Calculated properties

When Si on Hf's site next to Zr on Hf's site in monoclinic HfO2 [P21/c] (charge 0, C1 symmetry) is calculated with PBEsol at r2SCAN's lattice (remark: the structure may be metastable in r2SCAN), the mean distance from Si to 3 O neighbours (for the defect's Si) is 1.685 Å.